compound, symmetry, system, functional, remark, result
"W-doped InGaZnO4 (R3m, 25% of In sites substituted, 3.1×10²¹ cm⁻³)", -, "crystal with separate Ga and Zn layers, neutral dopants in a periodic supercell, undoped r2SCAN lattice parameters, without SOC", TASK on r2SCAN geometries, "not checked against measurements; one dopant per cell can't show mixed charge states; dopant states pin the Fermi level, so the carrier count is an estimate", number of free electrons per dopant 0.05
pair of neutral Ir and Au atoms in vacuum, -, "lowest electronic state found, relative to the separated-atom limit", scalar-relativistic CCSD(T), "not checked against measurements; lacks spin-orbit coupling, which matters here", interaction energy (2.4 Å apart) -2.015 eV
Ta2Si (ditantalum silicide), "I4/mcm, tetragonal", Si-rich by 0.2 at.%, r2SCAN + transition-state theory with r2SCAN vibrations, this method missed its lab check on diffusion in compounds; a lower path may exist, Arrhenius activation energy at 300 °C of the net-transport (not tracer) diffusivity of Ta (along c) 4.47 eV; log10 of the net-transport (not tracer) diffusivity of Ta in cm²/s at 100 °C (along c) -65.0; log10 of the net-transport (not tracer) diffusivity of Ta in cm²/s at 300 °C (along c) -44.0; log10 of the net-transport (not tracer) diffusivity of Ta in cm²/s at 400 °C (along c) -38.1; prefactor of the net-transport (not tracer) diffusivity of Ta (along c) 2e-05 cm²/s; activation volume of the net-transport (not tracer) diffusivity of Ta (along c) 0.99 atomic volumes
pair of neutral Ba and Au atoms in vacuum, -, "lowest-energy state found, separate α and β spatial orbitals", scalar-relativistic r2SCAN, -, expectation value of S² (1.5 Å apart) 0.76; expectation value of S² (1.6 Å apart) 0.76; expectation value of S² (1.8 Å apart) 0.76; expectation value of S² (2 Å apart) 0.75; expectation value of S² (2.2 Å apart) 0.75; expectation value of S² (2.4 Å apart) 0.75